DFT-r2SCAN predicts that FeMoTa4 (001) (space group P4/mmm) (terminated by half a plane of Fe over Ta) has an outer atoms move out from slab middle (Fe) of -0.20 Å.
r2SCAN+rVV10 gives In2Te (010) (space group Cmcm) (terminated by Te over In) an outer atoms move out from slab middle (Te) of 0.12 Å.
DFT-r2SCAN gives Heusler AlMnAu2 (110) (terminated by AlMnAu2 over AlMnAu2) an outer atoms move out from slab middle (Au) of -0.02 Å, an outer atoms move out from slab middle (Mn) of 0.10 Å and an outer atoms move out from slab middle (Al) of -0.05 Å.
r2SCAN+rVV10 predicts that the (0001) surface of Bi10Se3 (space group R-3m) (ending in Bi over Bi, Bi, Bi and Se) has an outer atoms move out from slab middle (Bi) of 0.09 Å.
r2SCAN+rVV10 gives Bi2Ba2O2Se3 (001) (space group C2/m) (terminated by half a plane of Se over Bi, Se and O) an outer atoms move out from slab middle (Se) of 0.04 Å.
DFT-r2SCAN predicts that Pd5Mn (10-11) (space group P-62m) (terminated by half a plane of Mn over Pd) has an outer atoms move out from slab middle (Mn) of -0.25 Å.
DFT-r2SCAN gives Zn2Ge2AsP3 (100) (space group C2) (terminated by half a plane of P over ZnGe) an outer atoms move out from slab middle (P) of 0.07 Å.
DFT-r2SCAN gives IrLaSiN (100) (space group P4/nmm) (terminated by IrLaSiN over IrLaSiN) an outer atoms move out from slab middle (La) of -0.23 Å, an outer atoms move out from slab middle (Ir) of -0.08 Å, an outer atoms move out from slab middle (Si) of 0.12 Å and an outer atoms move out from slab middle (N) of -0.43 Å.
r2SCAN+U gives Co2BiBP2O10 (011) (space group P2_1/m) (terminated by O over O, O and P) an outer atoms move out from slab middle (O) of -0.03 Å.
DFT-r2SCAN predicts that ZrAl3-type Pd3Mn (101) (terminated by half a plane of Pd over Mn, Pd and Pd) has an outer atoms move out from slab middle (Pd) of -0.08 Å.
DFT-r2SCAN predicts that Al4Sr3O9 (001) (space group P-1) (terminated by Al over 3 O) has an outer atoms move out from slab middle (Al) of -0.25 Å.
DFT-r2SCAN predicts that Ga3Ti5 (0001) (space group P6_3/mcm) (terminated by half a plane of Ti over Ti3Ga3) has an outer atoms move out from slab middle (Ti) of -0.06 Å.
DFT-r2SCAN predicts that the (10-1) surface of SrBiO3 (space group P21/c) (ending in O over O and O) has an outer atoms move out from slab middle (O) of -0.40 Å.
DFT-r2SCAN gives the (110) surface of Ta3Sb (space group Pm-3n) (ending in half a plane of Sb over Ta) an outer atoms move out from slab middle (Sb) of -0.02 Å.
r2SCAN+rVV10 gives the (001) surface of BaMn2Bi2 (space group I4/mmm) (ending in half a plane of Ba over Bi) an outer atoms move out from slab middle (Ba) of -0.68 Å.
r2SCAN+rVV10 gives the (20-1) surface of Ge2SbTe4 (space group C2/m) (ending in Te over Ge) an outer atoms move out from slab middle (Te) of 0.03 Å.